{"formula": "rhombohedral VCo₄Be₃", "sg": "R3̄m, #166", "case": "double counting: fixed, bands: r2scan, kelvin: 600", "xc": "r2SCAN+DMFT at 600 K with a fixed double counting", "remark": "with mostly assumed scattering", "κ_e(600 K) from paramagnetic DMFT [W/m-K]": 24.0}
{"formula": "cubic strontium nitride (Sr₃N₂)", "sg": "Ia3̄, #206", "xc": "r²SCAN", "E_form [eV per atom]": -0.66, "lab value": "Sr3N2 (phase not stated): formation enthalpy = -93.5 kcal/mol (298 K)"}
{"formula": "tetragonal CuZn₂AlS₄", "sg": "I4̄2m, #121", "xc": "perturbation theory (r2SCAN)", "ε_inf specified in the AMSET settings": 5.7}
{"formula": "NaInSi2O6", "sg": "C2/c", "xc": "Boltzmann equation in the hybrid HSE06", "off-diagonal share of the lattice thermal conductivity at 300 K in an HSE06 BTE calculation [%]": 11.97, "ratio of largest to smallest principal lattice thermal conductivity at 300 K from the phonon Boltzmann equation at the HSE06 level": 2.00, "κ_L along the lowest-κ_L direction (HSE06, 300 K) [W/m-K]": 3.01, "mean relative phonon linewidth at 300 K (BTE, HSE06) [%]": 2.57, "direction-averaged lattice thermal conductivity κ_lat at 300 K from the HSE06 phonon BTE [W/m-K]": 4.10}